{"compound": "InGaZnO₄", "space_group": "P2/m", "system": "Li–F complex (Li_Zn–Fᵢ), Ga and Zn ordered in rows, charge -1, spin 1/2, about C1 symmetry, nucleus: F with 1 Li at 1.80 Å, 1 Ga at 1.87 Å and 1 Zn at 2.13 Å, part of the defect, 2.19 Å from the atom with the most spin", "method": "r²SCAN on HSE06 geometries", "remark": "in a test radical the isotropic part was over 25% off the all-electron value", "isotropic ¹⁹F hyperfine coupling a [MHz]": 120, "axial ¹⁹F hyperfine coupling b (A∥ = a + 2b) [MHz]": 153}